According to LDA, the cubic NiSbTe(110) surface in P213 (film 8.9 angstroms in thickness) has a DOS within ~0.2 eV of E_F of 0.488 states/eV per atom.
At the MACE-MPA-0 (machine-learned potential) level, monoclinic BCuHgSe4Zn in C2 shows a V/N of 21.9 Å^3/atom.
At the r²SCAN-L level, a free-standing 2D crystal of monoclinic S3TeW2 in C2/m (thickness 1 layer) shows a calculated band gap E_g of 1.59 eV.
At the r²SCAN-L level, neutral interstitial C (C_i) in tetragonal CuGaSi2Sr in I-4m2 (25-atom supercell, elemental reference states) (remark: doubtful: it includes the strain energy of another functional's geometry) shows a ΔE_f of 1.96 eV.
At the PBEsol level, tetragonal BaCaPb in P4/nmm shows an elastic modulus C44 of 12.51 GPa, a ν_VRH of 0.260, an aggregate compressional wave velocity V_P of 2.911 km/s, a shear sound speed (polycrystalline) of 1.659 km/s and a Debye temperature derived from elastic moduli of 162.9 K.
According to HSE06, the tetragonal PtRu4Sc5(101) surface in P4/mmm (film 6.2 angstroms in thickness) has a DOS within ~0.2 eV of E_F of 0.347 states/eV per atom.
At the HSE12s level, a neutral vacant Tl site (VTl) in cubic CaTl3 in Pm-3m (supercell of 32 atoms) (remark: doubtful) shows a DOS within ~0.4 eV of E_F of 0.526 states/eV per atom.
At the mBEEF level, the trigonal Co2Ga2Sn(0001) surface in P-3m1 (film 14.6 angstroms in thickness) (remark: doubtful: it includes the strain energy of another functional's geometry) shows a surface energy per unit area of 1.62 J/m2.
According to vdW-DF2, orthorhombic dicalcium aluminate (Ca2Al2O5) in Ima2 has a calculated largest spacing between adjacent energy levels near the Fermi level of 3.894 eV and a calculated occupied-unoccupied gap of 3.894 eV.
At the PBEsol level, orthorhombic B3N6NaPb2Sr2 in Fmmm shows a calculated band gap E_g of 0.80 eV.
At the HISS level, the (001) surface of orthorhombic strontium nickelate (SrNiO3) in Pnma (film 8.0 angstroms in thickness) shows a magnetic moment of 0.27 Bohr magnetons per atom.
According to r²SCAN, Rb2MgZnAu2Te4 in C222 has an electron band mass of 0.27 m_e.